Computed values

We ran harmonic transition-state theory on r²SCAN+rVV10//rev-vdW-DF2 on dissociation of adsorbed Ir(CH$_{2}$CH)(acac) into adsorbed Ir(CH$_{2}$CH) and adsorbed acetylacetonate on the (100) surface of Ir (acac: acetylacetonate) (remark: the same calculation in rev-vdW-DF2 missed its lab check on barriers) and found that its log10 k$_{fwd}$ (s⁻¹) at 200 °C is 3.9, its log10 k$_{fwd}$ (s⁻¹) at 300 °C is 5.7, its log10 k$_{fwd}$ (s⁻¹) at 400 °C is 6.9 and its common logarithm of the rate constant of the back reaction in s⁻¹ per site, at 300 °C and unit coverages is 6.0.

We ran RPBE on rescaled r²SCAN geometries on interstitial S (S$_\text{i}$) diffusion in iridium oxide in P4$_{2}$/mnm, No. 136 (resting state: S_O + kicked-out O) (remark: not checked against measurements) and found that its migration barrier for 3D diffusion without ZPE correction is 1.93 eV and its activation energy for three-dimensional migration including r2SCAN zero-point energy is 1.91 eV.

When an In atom (neighbours O at 2.09, 2.11, 2.13 and 2.14 Å; nearest metal Zn at 3.11 Å; 2.34 Å from the defect) at an O vacancy (charge +2; the missing O was bonded to 1 In, 1 Ga and 1 Zn; nearest metals In at 2.3 Å, Zn at 2.7 Å, Zn at 2.7 Å, Ga at 3.2 Å and Ga at 3.4 Å) in amorphous multicomponent oxide with In, Ga and Zn cations in a mole ratio of 4:2:3 is calculated with r2SCAN (remark: not checked against measurements; a learned potential made the glass; includes a lasting rearrangement of the glass; without the cell's charged background, about 0.2 eV higher per unit of positive charge; with the core hole its sign may differ), the initial-state indium 1s core-electron binding energy minus its mean value in the film without defects is 0.81 eV and the defect-induced initial-state shift in the In 1s binding energy of the same atom is 0.43 eV.

When substitutional Ag on the Ru site in amorphous Ru$_{50}$Ti$_{50}$ (site average) is calculated with RPBE on r²SCAN geometries (remark: not checked against measurements; a learned potential made the glass; only 2 sites gave a value; sites were chosen for an easy hop of the host's atom), the energy barrier for hopping into an adjacent Ru vacancy is 0.35 eV.

When an ordered alloy with Sn on 1 of 8 Ga sites in GaAs in F-43m (neutral Ga7SnAs8 cell of symmetry F-43m, in tension along [111], other stresses relaxed) is calculated with r2SCAN, the d(Ga–As) of the most stretched bond at tensile strain ε = 12.5% is 2.769 Å, the d(Ga–As) of the most stretched bond at tensile strain ε = 15% is 2.870 Å, the d(Ga–As) of the most stretched bond at tensile strain ε = 16.4% is 2.949 Å, the d(Ga–As) of the most stretched bond at tensile strain ε = 17.5% is 2.995 Å, the d(Ga–As) of the most stretched bond at tensile strain ε = 18.1% is 3.039 Å and the d(Ga–As) of the most stretched bond at tensile strain ε = 18.8% is 3.103 Å.

We ran LC-ωPBE-D3(BJ)/SMD//B3LYP-D4 on the aqueous cleavage of the Si-Ge bond of Si(OH)2F-GeH3 (a cluster model of SiGe) by OH⁻ (3 further explicit waters, etchant at 1 mol/L, associative path) (remark: this method missed its lab check; ωB97M-V's barriers for Ge and SiGe are far above those from measured etch rates) and found that its Gibbs free energy barrier at 25 °C (largest rise from the reactants or any preceding minimum) is 52.9 kJ/mol and its log10 of the reaction rate per bond in 1/s from the Eyring equation at 25 °C with 1 M etchant is 3.5.

When the surface reaction H$_{2}$(a) → 2 H(a) on rhodium (211) precovered with 2.2 MeCp per square nanometre (simulation cell of 1.78 nm² in the surface plane) is calculated with harmonic transition-state theory on r²SCAN+rVV10//rev-vdW-DF2 (remark: the same calculation in rev-vdW-DF2 missed its lab check on clean surfaces' barriers; no saddle, as the path falls straight to the products; the slab's lower magnetic state isn't used), the common logarithm of the rate constant of the back reaction in s⁻¹ per site, at 300 °C and unit coverages is 7.4.

We ran r²SCAN+rVV10 on r²SCAN geometries on an extra Rh atom in amorphous GeSe (charge +1, Fermi level at mid-gap, mean over cells' lowest sites) (remark: not checked against measurements; a learned potential made the glass) and found that its solution energy with bulk rhodium as the reference state is -0.88 eV and its solution energy referenced to the isolated Rh atom is -6.67 eV.